antipolar orthorhombic (Pbca) HfO2 with N on 3.12% of the anion sites and H on 3.12% of the anion sites, stress-free, Hf32O60N2H2 cell
functional: r2SCAN+rVV10
mean Bader charge on Hf atoms: 2.71 e
mean Bader charge on O atoms: -1.37 e
mean Bader charge on N atoms: -1.73 e
mean Bader charge on H atoms: -0.65 e

Pbcn-phase HfO2 with 3.12% uncompensated O vacancies on the O sublattice, clamped to the polar phase's (111) plane at +2% biaxial strain, in its own lowest orientation, Hf32O62 cell
functional: r2SCAN+rVV10
mean Bader charge on Hf atoms: 2.66 e
mean Bader charge on O atoms: -1.37 e

O-deficient orthorhombic Pca2_1 Hf0.5Zr0.5O2 with uncompensated vacancies on 1.56% of the O sites, clamped to the polar phase's (001) plane at +2% biaxial strain, in its own lowest orientation, one quasi-random Hf16Zr16O63 cell
functional: r2SCAN+rVV10
mean Bader charge on Hf atoms: 2.73 e
mean Bader charge on Zr atoms: 2.62 e
mean Bader charge on O atoms: -1.36 e